Simulation summary

the silver gold cadmium oxide Ag3AuCd2O8 (P-1, #2) was studied in WC (remark: doubtful: it includes the strain energy of another functional's geometry), where its Ag2CdO4–Au2CdO4 mixing energy (I41/a endmembers as reference) equals -3.200 meV atom⁻¹.